Simulation summary

F diffusion along the coincidence interface of Ru(0001) with Si-terminated 3C-SiC(111), matched at 4:3 surface cells, rotated by 30°, SiC strained by 1.4% and 1.4% by RPBE (remark: the same calculation in r2SCAN missed its lab check; an idealized interface) -> energy difference between substitutional F and the most stable state of F there 0.00 eV, relative stability of the F interstitial (energy above the lowest-energy F state there) 0.98 eV